Simulation summary

BiMn2O6 (P-31m, #162) was studied in r2SCAN, where its magnetic energy difference ΔE = E_other − EFM (lowest-energy other order) equals 4.8 meV per magnetic atom.
ahrensite (Fe2SiO4) was studied in r2SCAN+U (remark: the magnetic order is undecided), where its magnetic energy difference ΔE = E_other − EFM (lowest-energy other order) equals -3 meV per magnetic atom.